Simulation summary

DFT-PBEsol run on β-Si3N4(0001) (NH2: 6.0 nm⁻², NH: 6.0 nm⁻²), band of the Si-N stretch of NH2 bonded to Hf and Si (mixed with the motion of the slab's own bonds; 4 modes per cell) at the reacting site after the step N-H* + Hf(OMe)4 → N-Hf(OMe)3* + MeOH, cell area 1.5 nm² (remark: not checked against measurements; the product may have lower forms) finished: surface-normal component of the infrared intensity per cell = 160 km/mol
optB88-vdW on rev-vdW-DF2 geometries run on bare (0001)-oriented cobalt surface, ordered monolayer of the phosphonic acid C12H27O3P (R-PO(OH)2 → RPO3H* + ½ H2, R = dodecyl), molecules packed at 3.81 per nm², 1 to a cell (remark: this kind of calculation missed its lab check; such changes were mostly too negative; noisy by about 0.05 eV) finished: coating-induced work function change = -1.43 eV